Calculations on cubic La₃Au₃Sb₄ (space group I4̄3d) with r2SCAN and r2SCAN+rVV10 yield a static dielectric constant of 27.9.
Calculations on tetragonal Na₂ZnGe₂Se₆ (space group I4/mcm) with r2SCAN+rVV10 yield a largest phonon frequency in the Brillouin zone of 318 1/cm, a first moment of the normalized phonon density of states of 146 1/cm, a Debye temp. (from avg. phonon frequency) of 279 K, a widest gap in the phonon density of states of 39 1/cm, a ZPVE of 27.1 meV per atom and a specific heat at constant volume at 298 K of 0.356 J/g·K.
With r2SCAN+U, we obtain for orthorhombic NiPd₃O₆ (space group Cmmm) (remark: has imaginary modes; without LO-TO splitting) an ω_max(Γ) of 743 1/cm.
With r²SCAN, we obtain for triclinic Y₂GeO₄(CO₃) (space group P1̄) (remark: without LO-TO splitting) an ω_max(Γ) of 1466 1/cm.